Computed values

DFT-r2SCAN predicts that CrNbPt5 (Immm, no. 71) has a largest atomic magnetic moment of 3.13 μ_B, a saturation magnetization of 0.03 T, an abs((N_↑ − N_↓)/(N_↑ + N_↓)) at EF of 24 % and an energy advantage of parallel spin alignment over the best alternative arrangement of -339 meV per magnetic atom.

DFT-r2SCAN predicts that ruthenium monoboride (P63/mmc, no. 194) has a formation energy from the elements of -0.29 eV per atom.

DFT-r2SCAN predicts that Bi4IrO9 (R-3c, no. 167) has a B0 of 50 GPa.

DFT-r2SCAN gives a (102)-oriented surface of Be4KP3 (P4/mmm, no. 123) a surface energy σ of 0.50 J m-2.

r2SCAN+rVV10 gives AlIrMgNaO6 (R3, no. 146) (remark: the magnetic order is undecided) a largest atomic magnetic moment of 1.04 μ_B and a saturation magnetization of 0.00 T.

DFT-HSE06 gives spinel manganese dioxide a magnetic moment per atom of 0.00 μB per atom.

DFT-r2SCAN predicts that Tl2WSe4 (Pnma) has a mass density of 6.69 g/cm^3 and a cohesive energy of the solid of 3.65 eV per atom.

DFT-r2SCAN gives CIn2Ti (P4/mmm, no. 123) a largest atomic magnetic moment of 0.40 μ_B, a saturation magnetization of 0.00 T, an abs((N_↑ − N_↓)/(N_↑ + N_↓)) at EF of 0.00 % and an energy advantage of parallel spin alignment over the best alternative arrangement of -5 meV per magnetic atom.

diffusion Monte Carlo on cohesion (with LDA's fixed nodes) gives As2CaO6 (P-31m, no. 162) a DMC atomization energy per atom of 4.74 eV per atom.

DFT-r2SCAN predicts that LaYMgO4 (P4/nmm) has a mass density of 4.71 g/cm^3, a formation energy with respect to competing phases of 348 meV atom⁻¹ and a cohesive energy of the solid of 6.22 eV per atom.

DFT-r2SCAN gives a (10-1)-oriented surface of AlNaO8Se2 (C2/m, no. 12) a surface energy σ of 0.45 J m-2.

r2SCAN, harmonic predicts that CaH18Ru3Sr5 (P3m1, no. 156) has a r2SCAN-calculated lowest optical vibrational frequency at Γ (minus sign for imaginary modes) of 70 cm^-1, a largest vibrational wavenumber at the Brillouin-zone centre (r2SCAN, LO shift omitted) of 1800 cm^-1, a lowest cell-doubling phonon frequency (r2SCAN, negative if imaginary) of 38 cm^-1, a r2SCAN imaginary soft-mode frequency (most negative value, 0 if none) of 0 cm^-1, a r²SCAN maximum phonon frequency ω_max of 1803 cm^-1 and an average phonon frequency (r2SCAN) of 749 cm^-1.